When the neutral Cs$_\text{i}$ defect in BiPbCsCl$_{6}$ in P312 (27-atom cell) is calculated with DFT-PBEsol (remark: doubtful), the net spin moment of the cell is 0.247 μB and the largest spin moment on one atom is 0.021 μB. When Mo substituting for Hg in stannite Cu2HgGeS4 in I-42m (1 in 4) is calculated with LDA+U (remark: doubtful: the moment doesn't fit the electron count, so bands are partly filled on this k-mesh), the net spin moment of the cell is 1.779 μB and the largest spin moment on one atom is 0.906 μB.